Q: What does HSE06 give for a defect pair of a B dopant on an Al site and a B dopant on an Al site in wurtzite AlN [No. 186] (charge +1, spin 1/2, about C1 symmetry, nucleus: Al with 4 N at 1.85 to 1.96 Å, 1.96 Å from the atom with the most spin) (remark: the isotropic part lacks core polarization)?
A: The ²⁷Al principal hyperfine constant Aii (smallest in magnitude) is -21.9 MHz, the intermediate-magnitude principal value of the ²⁷Al hyperfine tensor is -24.5 MHz and the largest-magnitude principal value of the ²⁷Al hyperfine tensor is -25.3 MHz.